With LDA against the same mixture relaxed again, we obtain for Zr4CoCu (space group P4/mcc) (compare: mixture) an energy in LDA above the mixture of its competing phases of -60 meV per atom.
Calculations on MgAgAs-type ScAuSn (compare: mixture) with LDA against the same mixture relaxed again yield an energy in LDA above the mixture of its competing phases of -129 meV per atom.
Calculations on LaMgSn2 (space group I-42m) (compare: mixture) with LDA against the same mixture relaxed again yield an energy in LDA above the mixture of its competing phases of -17 meV per atom.
With LDA against the same mixture relaxed again, we obtain for In2GeTe (space group I-42d) (compare: mixture) an energy in LDA above the mixture of its competing phases of 40 meV per atom.
With LDA against the same mixture relaxed again, we obtain for Sr2Ag6In (space group P-3m1) (compare: mixture) an energy in LDA above the mixture of its competing phases of 41 meV per atom.
With LDA against the same mixture relaxed again, we obtain for LuAlO3 (space group Pnma) (compare: mixture) an energy in LDA above the mixture of its competing phases of -21 meV per atom.
With LDA against the same mixture relaxed again, we obtain for Zr4CN3 (space group R-3m) (compare: mixture) an energy in LDA above the mixture of its competing phases of 10 meV per atom.
With LDA against the same mixture relaxed again, we obtain for YIn(AsO4)2 (space group I-4m2) (compare: mixture) an energy in LDA above the mixture of its competing phases of 52 meV per atom.
With LDA against the same mixture relaxed again, we obtain for RuVTe3 (space group P21/m) (compare: mixture) an energy in LDA above the mixture of its competing phases of 97 meV per atom.
With LDA against the same mixture relaxed again, we obtain for Mg13Pt2 (space group P-1) (compare: mixture) an energy in LDA above the mixture of its competing phases of 39 meV per atom.
With LDA against the same mixture relaxed again, we obtain for SbTeSe4 (space group P2/m) (compare: mixture) an energy in LDA above the mixture of its competing phases of 31 meV per atom.
Calculations on V4GaC2 (space group Cmcm) (compare: mixture) with LDA against the same mixture relaxed again yield an energy in LDA above the mixture of its competing phases of 53 meV per atom.
Calculations on Ba(BF4)F (space group Pmn2_1) (compare: mixture) with LDA against the same mixture relaxed again yield an energy in LDA above the mixture of its competing phases of -5 meV per atom.
With LDA against the same mixture relaxed again, we obtain for Y4Ge3 (space group I-43d) (compare: mixture) an energy in LDA above the mixture of its competing phases of -13 meV per atom.
Calculations on mullite-type Bi2Fe4O9 (compare: mixture) with LDA against the same mixture relaxed again yield an energy in LDA above the mixture of its competing phases of 62 meV per atom.
With LDA against the same mixture relaxed again, we obtain for Cu2HgSnSe2S2 (space group C2) (compare: mixture) an energy in LDA above the mixture of its competing phases of 8 meV per atom.
With LDA against the same mixture relaxed again, we obtain for LaCoAl4 (space group Pmma) (compare: mixture) an energy in LDA above the mixture of its competing phases of -25 meV per atom.
Calculations on BaAu5 (space group P6/mmm) (compare: mixture) with LDA against the same mixture relaxed again yield an energy in LDA above the mixture of its competing phases of -63 meV per atom.
Calculations on ScMnSi2 (space group Pbam) (compare: mixture) with LDA against the same mixture relaxed again yield an energy in LDA above the mixture of its competing phases of -13 meV per atom.
Calculations on Ge23O44(CO4) (space group C2) (compare: mixture) with LDA against the same mixture relaxed again yield an energy in LDA above the mixture of its competing phases of 151 meV per atom.
Calculations on Ba3Ge5 (space group Cmcm) (compare: mixture) with LDA against the same mixture relaxed again yield an energy in LDA above the mixture of its competing phases of -28 meV per atom.